CaPbF₆ (space group R-3, #148) / SevenNet-0 (machine-learned potential) (remark: doubtful: it relaxed to a cell whose proportions differ from the given one's by over 8%) / E_f -2.67 eV atom⁻¹
CdHg3Se2Te2 (space group Cmm2) / HSE / E_f -0.38 eV atom⁻¹
NaO₃At (space group R3c, #161) / HSE / E_f -0.87 eV atom⁻¹
Hf2GaC (space group R-3m) / HSE / E_f -0.84 eV atom⁻¹
MgAlAsO (space group Pca2₁, #29) / GGA-PBEsol / E_f -1.46 eV atom⁻¹
MgBi2O6 (space group C2/m) / SevenNet-l3i5 (machine-learned potential) / E_f -1.08 eV atom⁻¹
Zr3WN4 (space group Pmm2) / TM (remark: doubtful: it includes the strain energy of another functional's geometry) / E_f -1.40 eV atom⁻¹
PbSnSSe (space group Cm, #8) / LDA / E_f -0.48 eV atom⁻¹